Calculated properties

alpha-Al2O3 (R-3c), Zr on Al's site next to interstitial H, charge -2, C3 symmetry, local vibrational mode: the 2nd highest of 2, a bend or wag of H across its bonds to Al and Zr, 2-fold degenerate | RPBE at r2SCAN's lattice | harm. freq.: 1085 1/cm
gaseous SbBr2, name: antimony dibromide | ωB97X-D3(BJ) | harmonic normal-mode frequency no. 1 of 3 counted from the lowest: 87 1/cm | harmonic normal-mode frequency no. 2 of 3 counted from the lowest: 270 1/cm | harmonic normal-mode frequency no. 3 of 3 counted from the lowest: 278 1/cm
Ge(100)-(2×1) with 0.5 ML OH and 0.5 ML H (one of each on every dimer, OH all on one side of the row), band of the antisymmetric C-H stretch of CH3 bonded to C (6 modes per cell) at the reacting site after the step O-H* + Hf(NEtMe)4 → O-Hf(NEtMe)3* + HNEtMe, 1.3 nm² per periodic cell | r2SCAN+rVV10 (remark: the product may have lower forms) | intensity-weighted ⟨ν̃_harm⟩: 3087 1/cm | anharmonicity-corrected wavenumber (Morse model): 2958 1/cm | harmonic wavenumber with deuterium substituted for hydrogen: 2286 1/cm
amorphous SiO2 with 4.1 OH per nm², band of the bend of OH bonded to Si (mixed with the antisymmetric Si-O stretch of OH bonded to Si; motion of the slab's own bonds; the 2nd highest in wavenumber of 4 such; one mode per cell) at the reacting site before the step O-H* + HfCl4 → O-HfCl3* + HCl, 1.5 nm² cell | PBEsol (remark: such values missed their lab check in r2SCAN+rVV10; one small patch, and a learned potential made the glass) | harm. freq.: 1037 1/cm
(-111) facet of monoclinic HfO2 hydroxylated to 2.3 terminal and 2.3 bridging OH sites per nm², band of the bend of OH bonded to two Hf (the higher in wavenumber of 2 such; one mode per cell) at the reacting site before the step OH* + CF3COOH → O2CCF3* + H2O, 1.3 nm² per periodic cell | rev-vdW-DF2 (remark: such values missed their lab check in r2SCAN+rVV10) | harm. freq.: 1080 1/cm
gaseous AsOCl2⁻, singlet, anion of: dichlorooxoarsenic | ωB97X-D3(BJ) | harmonic normal-mode frequency no. 1 of 6 counted from the lowest: 123 1/cm | harmonic normal-mode frequency no. 2 of 6 counted from the lowest: 206 1/cm | harmonic normal-mode frequency no. 3 of 6 counted from the lowest: 241 1/cm | harmonic normal-mode frequency no. 4 of 6 counted from the lowest: 291 1/cm | harmonic normal-mode frequency no. 5 of 6 counted from the lowest: 328 1/cm | harmonic normal-mode frequency no. 6 of 6 counted from the lowest: 996 1/cm
otherwise H-covered Si(001)-2×1, band of the wag of SiH2 bonded to Cl and Ge (one mode per cell) at the reacting site after the step SiH2Cl2(g) → SiH2Cl* + Cl* (at neighbouring atoms of two dimers in one row (bare Ge and bare Ge)), 2.4 nm² cell | rev-vdW-DF2 (remark: the product may have lower forms) | harm. freq.: 775 1/cm
gaseous CuO2⁻, triplet, anion of: copper dioxide | ωB97X-D3(BJ) | harmonic normal-mode frequency no. 1 of 4 counted from the lowest: 190 1/cm | harmonic normal-mode frequency no. 2 of 4 counted from the lowest: 190 1/cm | harmonic normal-mode frequency no. 3 of 4 counted from the lowest: 518 1/cm | harmonic normal-mode frequency no. 4 of 4 counted from the lowest: 678 1/cm
bare Mo(110), band of the Ti-Cl stretch of Cl bonded to Mo and Ti (one mode per cell) at the reacting site after the step TiCl4 → TiCl3* + Cl*, 1.1 nm² cell | PBEsol (remark: such values missed their lab check in r2SCAN+rVV10; the product may have lower forms) | harm. freq.: 357 1/cm
clean Al(111), band of the Al-Cl stretch of Cl bonded to Al (one mode per cell) at the reacting site after the step MoOCl4 → MoOCl3* + Cl*, 1.1 nm² per periodic cell | rev-vdW-DF2 (remark: such values missed their lab check in r2SCAN+rVV10; the product may have lower forms) | harm. freq.: 417 1/cm
gaseous MoCl2Br⁻, quintet, anion of: bromodichloromolybdenum | ωB97X-D3(BJ) | harmonic normal-mode frequency no. 1 of 6 counted from the lowest: 11 1/cm | harmonic normal-mode frequency no. 2 of 6 counted from the lowest: 78 1/cm | harmonic normal-mode frequency no. 3 of 6 counted from the lowest: 80 1/cm | harmonic normal-mode frequency no. 4 of 6 counted from the lowest: 215 1/cm | harmonic normal-mode frequency no. 5 of 6 counted from the lowest: 325 1/cm | harmonic normal-mode frequency no. 6 of 6 counted from the lowest: 353 1/cm
hydroxylated m-ZrO2(-111) with 4.5 bridging OH/nm², band of the antisymmetric deformation of CH3 bonded to Si (6 modes per cell) at the reacting site after the step O-H* + SiMe3(NMe2) → O-SiMe3* + HNMe2, 1.3 nm² per periodic cell | PBEsol (remark: such values missed their lab check in r2SCAN+rVV10; the product may have lower forms) | intensity-weighted ⟨ν̃_harm⟩: 1381 1/cm
GaN, (B_Ga–F_N) defect complex, charge +2, Cs symmetry, local vibrational mode: the 4th highest of 9 | r²SCAN (remark: may lie within the host's longitudinal optical band) | harm. freq.: 759 1/cm | mode wavenumber in the harmonic approximation (defect B as B-10 rather than B-11): 782 1/cm
bixbyite In2O3(111) hydroxylated to 3.4 bridging OH groups per nm², band of the rock of CH3 bonded to Si (the highest in wavenumber of 3 such; 3 modes per cell) at the reacting site after the step O-H* + SiMe3(NMe2) → O-SiMe3* + HNMe2, 1.8 nm² per periodic cell | r2SCAN+rVV10 (remark: such values missed their lab check in r2SCAN+rVV10; noisy force constants; the product may have lower forms) | intensity-weighted ⟨ν̃_harm⟩: 848 1/cm | harmonic wavenumber with deuterium substituted for hydrogen: 728 1/cm
HfZrO4 (Pc), F on O's site next to interstitial H, polar orthorhombic phase, Hf and Zr in alternate (001) planes, charge -2, at a 3-fold site of O, C1 symmetry, local vibrational mode: the 3rd highest of 3 | r²SCAN | harm. freq.: 857 1/cm | ω_harm (96-site cell, 1 k-point): 863 1/cm
MgO, (B_Mg–H_i) defect complex, charge +2, Cs symmetry, local vibrational mode: the 3rd highest of 7 | r²SCAN (remark: its lab check passed, but had no case like this) | harm. freq.: 1158 1/cm | mode wavenumber in the harmonic approximation (defect B as B-10 rather than B-11): 1199 1/cm
gaseous MgH2⁺, doublet, in loosely held pieces, cation of: magnesium dihydride | ωB97X-D3(BJ) | harmonic normal-mode frequency no. 1 of 3 counted from the lowest: 337 1/cm | harmonic normal-mode frequency no. 2 of 3 counted from the lowest: 502 1/cm | harmonic normal-mode frequency no. 3 of 3 counted from the lowest: 4277 1/cm
2H-WS2 (P63/mmc), C on S's site, 2H polytype, at the measured lattice, charge 0, C3v symmetry, local vibrational mode: the highest of 2, 2-fold degenerate | r²SCAN | harm. freq.: 661 1/cm | harmonic vibrational wavenumber (fewer displacements, as in the comparison of functionals): 665 1/cm | harmonic frequency with ¹³C substituted for ¹²C at the defect C atom: 636 1/cm
clean Si0.75Ge0.25(001)-2×1, band of the wag of SiH2 bonded to two Si (mixed with the twist of SiH2 bonded to two Si; one mode per cell) at the reacting site after the step Si2H6(g) → Si2H5* + H* (at the two atoms of one dimer (bare Si and bare Si)), 2.4 nm² cell | PBEsol (remark: the product may have lower forms) | harm. freq.: 606 1/cm
gaseous TiHCl⁺, doublet, cation of: chlorohydridotitanium | ωB97X-D3(BJ) | harmonic normal-mode frequency no. 1 of 3 counted from the lowest: 374 1/cm | harmonic normal-mode frequency no. 2 of 3 counted from the lowest: 564 1/cm | harmonic normal-mode frequency no. 3 of 3 counted from the lowest: 1879 1/cm
Si2N2O (No. 36), B_Si defect, charge -1, C1 symmetry, local vibrational mode: the highest of 3, mostly of atoms other than the defect's B, in a phonon gap | r²SCAN (remark: its lab check passed, but had no case like this) | harm. freq.: 838 1/cm
amorphous Ta2O5 with 4.7 OH per nm², band of the Ta-O stretch of OH bonded to Ta (mixed with the bend of OH bonded to Ta; the lower in wavenumber of 2 such; one mode per cell), 1.3 nm² cell | PBEsol (remark: such values missed their lab check in r2SCAN+rVV10; one small patch, and a learned potential made the glass; less sure, as it couples to atoms that were held) | harm. freq.: 549 1/cm
4H-SiC, (As_Si–O_i) defect complex, 4H polytype, charge -1, Cs symmetry, local vibrational mode: the only one, mostly of atoms other than the defect's O, in a phonon gap | RPBE at r2SCAN's lattice (remark: its lab check passed, but had no case like this) | harm. freq.: 629 1/cm
β-Si3N4(0001) with 6.0 NH2 and 6.0 NH per nm², band of the N-H stretch of hydrogen-bonded NH bonded to two Si (the lower in wavenumber of 2 such; one mode per cell) at the reacting site after the step N-H* + SiH2I2 → N-SiH2I* + HI, 1.5 nm² cell | r2SCAN+rVV10 (remark: such values missed their lab check in r2SCAN+rVV10; the product may have lower forms) | harm. freq.: 3223 1/cm | harmonic wavenumber with deuterium substituted for hydrogen: 2357 1/cm